DFT results

## gas-phase reaction AlMe2Et → AlHMe2 + C2H4
PBE0-D3(BJ) results
remark: the same calculation in ωB97M-V missed its lab check; the saddle lies below the separated products
Δ‡H at 298 K (one step): 122.8 kJ/mol
single-step entropy of the transition state relative to the reactants at 298 K and 1 bar: -38 J/(mol K)